We ran r²SCAN+SOC on HfZr<sub>3</sub>CN<sub>2</sub> [Imm2] (lattice fixed to that of HfNb<sub>3</sub>CN<sub>2</sub>) and found that its N(E) within ~0.2 eV of E<sub>F</sub> is 0.593 states/eV per atom.

We ran r²SCAN+SOC on AgGeSeS<sub>2</sub> [C2/m] (ε<sub>biax</sub> = -1.5% in the (001) plane) and found that its N(E) within ~0.2 eV of E<sub>F</sub> is 0.569 states/eV per atom.

We ran optPBE-vdW on Ru<sub>4</sub>RhAg [P-6m2] and found that its N(E) within ~0.2 eV of E<sub>F</sub> is 1.129 states/eV per atom.

We ran DFT (LDA) on gamma-titanium aluminide (uniaxial strain ε = -2% along [001]) and found that its N(E) within ~0.2 eV of E<sub>F</sub> is 0.898 states/eV per atom, its mean magnitude of the group velocity on the Fermi surface is 3.684 10⁵ m/s, its total energy per atom referenced to zero strain is 1.640 meV/atom and its axial stress under uniaxial loading (tensile positive) is -1.708 GPa.

When Ta<sub>3</sub>ZrC<sub>4</sub> [Pmmm] is calculated with DFT (LDA), the N(E) within ~0.2 eV of E<sub>F</sub> is 0.321 states/eV per atom.

When LaRuSi [P4/nmm] is calculated with BEEF-vdW, the N(E) within ~0.2 eV of E<sub>F</sub> is 0.751 states/eV per atom.

When Mg<sub>2</sub>Pd<sub>2</sub>Al [Immm] (uniaxial strain ε = +1.5% along [001]) is calculated with AM05, the N(E) within ~0.2 eV of E<sub>F</sub> is 0.384 states/eV per atom.

When InRh<sub>2</sub>Si [P4/mmm] (lattice fixed to that of MgRh<sub>2</sub>Si) is calculated with rSCAN, the N(E) within ~0.2 eV of E<sub>F</sub> is 0.533 states/eV per atom and the mean magnitude of the group velocity on the Fermi surface is 3.985 10⁵ m/s.

We ran DFT-PBEsol on BeCu<sub>2</sub>PbSe<sub>4</sub> [I-42m] and found that its N(E) within ~0.2 eV of E<sub>F</sub> is 0.384 states/eV per atom, its modulus of rigidity (Hill average) is 21.16 GPa, its Young's modulus (Voigt–Reuss–Hill average) is 57.26 GPa, its elastic modulus C<sub>11</sub> is 84.95 GPa, its elastic modulus C<sub>12</sub> is 53.71 GPa and its elastic modulus C<sub>13</sub> is 57.31 GPa.

We ran vdW-DF2 on LaNi<sub>2</sub>BiC [Cmcm] and found that its N(E) within ~0.2 eV of E<sub>F</sub> is 0.800 states/eV per atom.

We ran LDA (VWN) on C15 CaAl2 [Fd-3m] and found that its N(E) within ~0.2 eV of E<sub>F</sub> is 0.486 states/eV per atom.

We ran DFT-HSE06 on V<sub>6</sub>PtNi [Pm-3] and found that its N(E) within ~0.2 eV of E<sub>F</sub> is 0.901 states/eV per atom.

When Rh<sub>2</sub>CdCu<sub>3</sub> [Cmmm] (lattice fixed to that of Rh<sub>2</sub>CdZn<sub>3</sub>) is calculated with DFT-r2SCAN, the N(E) within ~0.2 eV of E<sub>F</sub> is 1.046 states/eV per atom.

We ran SCAN on YScAu<sub>2</sub>Ge<sub>2</sub> [P3m1] and found that its N(E) within ~0.2 eV of E<sub>F</sub> is 0.335 states/eV per atom.

We ran rVV10 on NiPSe<sub>3</sub> (nickel phosphorus triselenide) [C2/m] (remark: not the ground state) and found that its N(E) within ~0.2 eV of E<sub>F</sub> is 0.491 states/eV per atom, its DOS spin polarization near E<sub>F</sub> is 13.03 % and its maximum atom-resolved spin moment is 1.058 μ_B.

When ScGe2BiSe5 [P3m1] is calculated with DFT-r2SCAN, the N(E) within ~0.2 eV of E<sub>F</sub> is 0.203 states/eV per atom.

When ZrNi<sub>2</sub>P<sub>2</sub> [I4/mmm] (ε<sub>biax</sub> = -0.5% in the (100) plane) is calculated with DFT-PBEsol, the N(E) within ~0.2 eV of E<sub>F</sub> is 0.362 states/eV per atom, the total energy per atom referenced to zero strain is 0.652 meV/atom and the average of the two in-plane principal stresses (tension taken as positive) is -1.798 GPa.

When TaPt<sub>3</sub>Zn<sub>2</sub> [P4/mmm] is calculated with DFT-HSE06, the N(E) within ~0.2 eV of E<sub>F</sub> is 0.287 states/eV per atom, the modulus of rigidity (Hill average) is 92.16 GPa, the Young's modulus (Voigt–Reuss–Hill average) is 239.9 GPa, the elastic modulus C<sub>11</sub> is 393.4 GPa, the elastic modulus C<sub>12</sub> is 86.79 GPa and the elastic modulus C<sub>13</sub> is 149.9 GPa.

We ran HISS on Rh<sub>2</sub>CuAl [P4mm] and found that its N(E) within ~0.2 eV of E<sub>F</sub> is 0.402 states/eV per atom and its mean magnitude of the group velocity on the Fermi surface is 6.133 10⁵ m/s.

We ran vdW-DF3-opt1 on Ti2NbCu3 [P-6m2] and found that its N(E) within ~0.2 eV of E<sub>F</sub> is 1.037 states/eV per atom.

When Ca<sub>2</sub>AgIn [Fm-3m] is calculated with DFT-r2SCAN, the N(E) within ~0.2 eV of E<sub>F</sub> is 0.607 states/eV per atom, the mean magnitude of the group velocity on the Fermi surface is 6.853 10⁵ m/s, the unscreened plasma energy averaged over polarisation directions is 5.449 eV and the mean ρ<sub>0</sub> × λ over crystal directions is 12.35 10⁻¹⁶ Ω m².

We ran WC on IrNiCuAl3 [P4mm] and found that its N(E) within ~0.2 eV of E<sub>F</sub> is 0.235 states/eV per atom.

When WMoIrCo [Pmmm] is calculated with DFT-PBEsol, the N(E) within ~0.2 eV of E<sub>F</sub> is 0.555 states/eV per atom, the mean magnitude of the group velocity on the Fermi surface is 5.815 10⁵ m/s, the modulus of rigidity (Hill average) is 167.0 GPa, the Young's modulus (Voigt–Reuss–Hill average) is 427.1 GPa, the Hill-averaged Poisson ratio is 0.279 and the isotropic aggregate V<sub>P</sub> is 5.813 km s⁻¹.

When TaCo<sub>2</sub>As<sub>2</sub> [P-3m1] (lattice fixed to that of TaCo<sub>2</sub>P<sub>2</sub>) is calculated with DFT-HSE06, the N(E) within ~0.2 eV of E<sub>F</sub> is 0.340 states/eV per atom.